First-principles data

monoclinic In3AlB2N6 (No. 8) by DFT (PBEsol) => volume per atom 11.0 Å3/atom
cubic ZrO2 (No. 225), at 10 GPa by WC => calculated Eg 3.36 eV [lab value: ZrO2 (cubic fluorite, Fm-3m) at ambient pressure: band gap 5.8 eV (indirect)]
tetragonal HfZrO4 (No. 115), (001) in-plane biaxial strain of +1.2% by HSE06@PBE => calculated minimum direct band gap 6.169 eV
Li2La2SnSi2 (Cmc21) by PET-OMat-S (machine-learned potential) (remark: without LO-TO splitting) => highest optical phonon frequency at Γ 432 cm⁻¹
Ir, at 10 GPa by r2SCAN meta-GGA => calculated Eg 0.00 eV [lab value: Ir (fcc, Fm-3m) at ambient pressure: band gap 0 eV (a metal, no gap)]
trigonal ScAlN2 (No. 156), -2.4% axial strain in the [11-20] direction by GW (G0W0 from PBEsol) => calculated minimum direct band gap 4.526 eV
cubic PtBi (No. 221) by SCAN => electronic density of states near the Fermi level (within about 0.2 eV) 0.432 states/eV per atom, energy difference ΔE with respect to the P63/mmc phase 394.6 meV/atom
BiSbTe3, sheet, +3% biaxial strain in its plane by SCAN => VBM depth below vacuum 5.43 eV